Simulation summary

Compound  Space group  Method  Remark  Result
LaSb2O4Br  P4/mmm, #123  DFT (PBEsol)  -  K0 73 GPa
CsK2I3  P-3m1, #164  DFT (PBEsol)  -  lowest optical-branch frequency at the BZ center (negative for an imaginary mode) 37.68 cm-1
Al2Se2Te  Immm, #71  PET-OMAD-S (machine-learned potential)  -  Hill shear modulus 26.92 GPa; Young's modulus (Voigt–Reuss–Hill average) 67.88 GPa; Poisson's ratio from the Hill-averaged bulk and shear moduli 0.261; aggregate compressional wave velocity VP 4.170 km/s; aggregate shear-wave velocity VS 2.373 km/s; Debye temperature from elastic constants 273.9 K
Heusler FeCo2Ge  Fm-3m, #225  DFT (r2SCAN)  without LO-TO splitting  ω_max(Γ) 252 cm-1